RbScGaF7 (Amm2, No. 38)
functional: HSE06
remark: doubtful: it includes the strain energy of another functional's geometry
mixing energy relative to RbSc2F7 and RbGa2F7 in the Cmmm structure: 11.95 meV/atom